Computed values

1. KLiH2Te2 (space group Pm): MACE-MPA-0 (machine-learned potential) lowest optical phonon at the zone centre (negative if imaginary) 33.16 cm⁻¹
2. Ga2TeSe (space group P-6m2, no. 187), at 2 GPa: PET-OMat-S+D3(BJ) (machine-learned potential) lowest optical phonon at the zone centre (negative if imaginary) 26.11 cm⁻¹
3. PbSb2S2Te2 (space group R-3m, no. 166): DFT (LDA) lowest optical phonon at the zone centre (negative if imaginary) 39.69 cm⁻¹
4. h-TiAl2, -2.4% isotropic strain within the (001) plane: PET-OMAD-S (machine-learned potential) lowest optical phonon at the zone centre (negative if imaginary) 224.2 cm⁻¹
5. W3MoO12 (space group R-3, no. 148): PET-OMAD-S (machine-learned potential) lowest optical phonon at the zone centre (negative if imaginary) -236.5 cm⁻¹
6. GeSi3 (space group P3m1, no. 156), uniaxial [0001] strain of +1.6%, laterally clamped: DFT-PBE lowest optical phonon at the zone centre (negative if imaginary) 91.69 cm⁻¹
7. In3GaN3As (space group P3m1, no. 156), under biaxial strain of +2% in the (11-20) plane, other dimensions fixed: GFN1-xTB (tight binding) lowest optical phonon at the zone centre (negative if imaginary) 28.45 cm⁻¹
8. CrCoSb4 (space group P2/m, no. 10): PET-OMat-S (machine-learned potential) lowest optical phonon at the zone centre (negative if imaginary) 77.31 cm⁻¹
9. SnSiO4 (space group Cmmm, no. 65), +2.4% isotropic strain within the (010) plane: DFT-PBEsol lowest optical phonon at the zone centre (negative if imaginary) 167.7 cm⁻¹
10. LaLuO3 (lanthanum lutetium oxide) (space group C2/m, no. 12): MACE-MPA-0 (machine-learned potential) lowest optical phonon at the zone centre (negative if imaginary) -103.3 cm⁻¹
11. Ga3AlN4 (space group Cmmm, no. 65), using the Sc3AlN4 cell parameters: DFT-r2SCAN lowest optical phonon at the zone centre (negative if imaginary) -152.1 cm⁻¹
12. Al3PAs2 (space group Imm2, no. 44): PET-OMAD-S (machine-learned potential) lowest optical phonon at the zone centre (negative if imaginary) 86.90 cm⁻¹
13. SiC (carborundum) (space group P-6m2, no. 187), under biaxial strain of +3.6% in the (0001) plane, other dimensions fixed: DFT (LDA) lowest optical phonon at the zone centre (negative if imaginary) 65.77 cm⁻¹
14. GaTe (gallium monotelluride), atomically thin sheet: DFT-PBEsol lowest optical phonon at the zone centre (negative if imaginary) 43.10 cm⁻¹
15. AlBN2 (space group R3m, no. 160), -0.5% isotropic strain within the (0001) plane: DFT-PBE lowest optical phonon at the zone centre (negative if imaginary) 304.5 cm⁻¹
16. Y4SbO4Cl (space group C2/m): SevenNet-l3i5 (machine-learned potential) lowest optical phonon at the zone centre (negative if imaginary) -37.22 cm⁻¹
17. Y2Al3BN6 (space group P3m1, no. 156): MACE-MPA-0 (machine-learned potential) lowest optical phonon at the zone centre (negative if imaginary) -116.0 cm⁻¹
18. ZrGeTe (space group P4/nmm, no. 129), +1.2% [001] uniaxial strain: DFT (LDA) lowest optical phonon at the zone centre (negative if imaginary) 96.38 cm⁻¹
19. wurtzite mercury(II) selenide: DFT-r2SCAN lowest optical phonon at the zone centre (negative if imaginary) 18.44 cm⁻¹
20. B3NAsSb (space group P3m1, no. 156): PET-OMat-S (machine-learned potential) lowest optical phonon at the zone centre (negative if imaginary) -168.2 cm⁻¹
21. ZrSe2 (zirconium(IV) selenide), atomically thin sheet, in-plane uniaxial ε = +6%, ⊥ shortest lattice translation, other dimensions kept constant: GFN1-xTB (tight binding) lowest optical phonon at the zone centre (negative if imaginary) 74.93 cm⁻¹
22. YAlN2 (space group P3m1, no. 156): PET-OMat-S (machine-learned potential) lowest optical phonon at the zone centre (negative if imaginary) 62.70 cm⁻¹
23. AsScSeTe2 (space group R3m, no. 160): PBE+D3(BJ) lowest optical phonon at the zone centre (negative if imaginary) 49.63 cm⁻¹
24. wurtzite beryllium monoxide (space group P6_3mc, no. 186), +1.6% isotropic strain within the (10-10) plane: DFT-PBEsol lowest optical phonon at the zone centre (negative if imaginary) 317.1 cm⁻¹
25. AuAg2PdIn (space group R3m): SevenNet-l3i5 (machine-learned potential) lowest optical phonon at the zone centre (negative if imaginary) 40.49 cm⁻¹
26. Ge7Si (space group P3m1, no. 156), -1.5% [11-20] uniaxial strain: DFT-r2SCAN lowest optical phonon at the zone centre (negative if imaginary) 53.16 cm⁻¹
27. rock-salt yttrium monoselenide (space group Fm-3m, no. 225), under biaxial strain of +2.4% in the (001) plane, other dimensions fixed: DFT-PBEsol lowest optical phonon at the zone centre (negative if imaginary) 183.4 cm⁻¹
28. Li2SrNb2S7 (space group I4/mmm, no. 139): MACE-MPA-0 (machine-learned potential) lowest optical phonon at the zone centre (negative if imaginary) -138.4 cm⁻¹
29. GaAlNSb (space group P-6m2, no. 187): PET-OMAD-S (machine-learned potential) lowest optical phonon at the zone centre (negative if imaginary) -382.9 cm⁻¹
30. InAs (indium monoarsenide), -3% isotropic strain within the (001) plane: GFN1-xTB (tight binding) lowest optical phonon at the zone centre (negative if imaginary) 232.8 cm⁻¹
31. NaAgCl2 (space group P4/mmm, no. 123): DFT-PBEsol lowest optical phonon at the zone centre (negative if imaginary) 50.35 cm⁻¹, mean electronic relative permittivity 3.997, long-wavelength refractive index (mean over directions) 1.999, birefringence (extraordinary less ordinary index) 0.005
32. InGaPSb (space group Pmm2), -2.4% biaxial strain in the (100) plane: SevenNet-l3i5+D3(BJ) (machine-learned potential) lowest optical phonon at the zone centre (negative if imaginary) 69.70 cm⁻¹